DFT results

Q: What does ωB97M-V//ωB97X-D3(BJ) give for gaseous TaCl(OEt) (name: chloro(ethoxo)tantalum) (remark: a ground state's spin is unsure)?
A: The Ta 6s weight in the excess-electron MO of the relaxed anion is 65 %, the Ta 5d weight in the excess-electron MO of the relaxed anion is 28 %, the proportion of the additional electron's orbital in the relaxed negative ion not described by the free atoms' occupied shells is 6 % and the root-mean-square orbital radius r_rms of the excess electron (relaxed anion) is 2.2 Å.

Task: estimate the ωB97M-V//ωB97X-D3(BJ) result for gaseous TaBr2 (name: tantalum dibromide) (remark: a ground state's spin is unsure).
Answer: Ta 6s weight in the excess-electron MO of the relaxed anion 60 %, Ta 5d weight in the excess-electron MO of the relaxed anion 37 % and root-mean-square orbital radius r_rms of the excess electron (relaxed anion) 2.1 Å